Compound, Space group, Theory, Remark, E_f [eV atom⁻¹], measured
CdHg3Se2Te2, "Cmm2, no. 35", PET-MAD-S 1.6+D3(BJ) (machine-learned potential), -, -0.31, -
AuNiSn4, "P4/mmm, no. 123", DFT-LDA, doubtful: it includes the strain energy of another functional's geometry, -0.16, -
Ag3TlGa2Se6, I-4, PET-MAD-S 1.6 (machine-learned potential), -, -0.45, -
CdHgSeTe, "P3m1, no. 156", PET-MAD-S 1.6 (machine-learned potential), -, -0.43, -
Al2Cs2SSe3, "Pm, no. 6", MACE-MPA-0 (machine-learned potential), -, -1.22, -
CCa2IrZn, "P4/mmm, no. 123", r2SCAN meta-GGA, -, -0.35, -
AuCu4Rh, "Pmmm, no. 47", optPBE-vdW, doubtful: it includes the strain energy of another functional's geometry, 0.04, -
rock-salt silicon carbide, -, PET-OMAD-S (machine-learned potential), -, 0.39, SiC (phase not stated): formation enthalpy -65.3 kJ/mol (298 K)